First-principles data

rev-vdW-DF2 gives SnPt3S8 (No. 12) (+1.2% biaxial strain in the (100) plane) an electron effective mass of 0.37 m_0.
r²SCAN gives Sr2Pd3CuBi4 (No. 115) (-0.8% uniaxial strain along [100]) a cell volume per atom of 25 Å^3/atom.
vdW-DF3-opt2 gives CI2Se4 (No. 33) (on the lattice of CBr2Se4) (remark: doubtful: it relaxed to a cell whose proportions differ from the given one's by over 8%) a calculated direct band gap of 1.288 eV.
SevenNet-0 (machine-learned potential) predicts that Rh8CuNi (P4/mmm) (at 4 GPa) has a cell volume per atom of 14 Å^3/atom.
GGA-PBEsol gives InGaZnO4 (IGZO) (No. 160) (+1.5% biaxial strain in the (10-10) plane) a cell volume per atom of 12 Å^3/atom.
Experiment gives PdSi (B31, Pnma) a band gap of 0 eV (a metal, no gap). HSE predicts that PdSi (C2/m) has a calculated energy gap of 0.0 eV.
CAM-B3LYP predicts that Na2NiO3 (C2/m) (on the lattice of Na2PdO3) has a calculated energy gap of 5.0 eV.
TPSS predicts that NiCuAl4 (No. 156) (remark: doubtful: it includes the strain energy of another functional's geometry) has a ΔEf of -0.2 eV atom⁻¹.